DFT results

| Crystal | Space group | Theory | Calculated widest gap in the density of states around EF [eV] | Calculated energy separation between the highest filled and lowest empty states [eV] | expt. |
|---|---|---|---|---|---|
| 2H-YCuO2 | P6_3/mmc, #194 | HLE17 | 3.385 | 3.385 | YCuO2 (phase not stated): optical gap = 3.5 eV |